First-principles data

We ran PET-MAD-S 1.6+D3(BJ) (machine-learned potential) on CaBi2S4 (R-3m) (remark: without LO-TO splitting) and found that its highest zone-center phonon is 284 cm-1.

When TiAl₇ (Fm3̄m, no. 225) is calculated with HSE06 (remark: without LO-TO splitting), the highest zone-center phonon is 348 cm-1.

When MgCu₂SiS₄ (I4̄2m, no. 121) is calculated with N12 (remark: without LO-TO splitting), the highest zone-center phonon is 514 cm-1.

We ran PET-MAD-S 1.6 (machine-learned potential) on YTaGe (P4/nmm, no. 129) (remark: without LO-TO splitting) and found that its highest zone-center phonon is 195 cm-1.

We ran GGA-PBEsol on a sheet of Tl2O (remark: without LO-TO splitting) and found that its highest zone-center phonon is 398 cm-1.

When Ag₂AlTlS₄ (I4̄, no. 82) is calculated with PET-OMat-S (machine-learned potential) (remark: without LO-TO splitting), the highest zone-center phonon is 401 cm-1.

We ran GGA-PBEsol on ScIrFeB2 (I-4m2) (remark: without LO-TO splitting) and found that its highest zone-center phonon is 571 cm-1.

When CoNiCu₃Al₅ (P4mm, no. 99) is calculated with r²SCAN (remark: without LO-TO splitting), the highest zone-center phonon is 394 cm-1.

We ran HSE06+D3(BJ) on C5H5ClIAs (P21/m) (at 3 GPa) (remark: without LO-TO splitting) and found that its highest zone-center phonon is 3242 cm-1.

We ran GGA-PBEsol on WCo4Al5 (P4/mmm) (remark: without LO-TO splitting) and found that its highest zone-center phonon is 411 cm-1.

We ran MACE-MPA-0 (machine-learned potential) on LuTiNO2 (Imma) (remark: without LO-TO splitting) and found that its highest zone-center phonon is 724 cm-1.

We ran MACE-MPA-0 (machine-learned potential) on Pb₃Hg₃SeTe₅ (Cm, no. 8) (remark: without LO-TO splitting) and found that its highest zone-center phonon is 134 cm-1.

When dhcp Al is calculated with PET-MAD-S 1.6 (machine-learned potential) (remark: without LO-TO splitting), the highest zone-center phonon is 339 cm-1.

When NaBeAs (P6₃/mmc, no. 194) ((101̄0) in-plane biaxial strain of -2%) is calculated with GGA-PBEsol (remark: without LO-TO splitting), the highest zone-center phonon is 610 cm-1.

We ran GGA-PBEsol on Au₇Pt (I4/mmm, no. 139) (remark: without LO-TO splitting) and found that its highest zone-center phonon is 160 cm-1.

When TaNb4CrC3 (Cm) is calculated with SevenNet-0 (machine-learned potential) (remark: without LO-TO splitting), the highest zone-center phonon is 623 cm-1.

When Cr₂PtB₂ (Immm, no. 71) is calculated with MACE-MPA-0 (machine-learned potential) (remark: not the ground state; without LO-TO splitting), the highest zone-center phonon is 856 cm-1.

When RhCuAl₆ (P6̄m2, no. 187) is calculated with PET-OMat-S (machine-learned potential) (remark: without LO-TO splitting), the highest zone-center phonon is 359 cm-1.

We ran rVV10 on C₇H₅Cl₂NO₂ (P1̄, no. 2) (remark: without LO-TO splitting) and found that its highest zone-center phonon is 3334 cm-1.

We ran PET-MAD-S 1.6 (machine-learned potential) on InBAsSb (P4/mmm, no. 123) (remark: without LO-TO splitting) and found that its highest zone-center phonon is 208 cm-1.

We ran HISS on BaZrN₂ (R3̄m, no. 166) (remark: without LO-TO splitting) and found that its highest zone-center phonon is 617 cm-1.

When Pb₃SSe₂ (P3̄m1, no. 164) ((0001) in-plane biaxial strain of -1.5%) is calculated with LDA (remark: without LO-TO splitting), the highest zone-center phonon is 208 cm-1.

When PdCuAu6 (I4/mmm) is calculated with PET-OMat-S (machine-learned potential) (remark: without LO-TO splitting), the highest zone-center phonon is 177 cm-1.

We ran SevenNet-l3i5 (machine-learned potential) on Ni3IrPt4 (I4/mmm) (remark: without LO-TO splitting) and found that its highest zone-center phonon is 234 cm-1.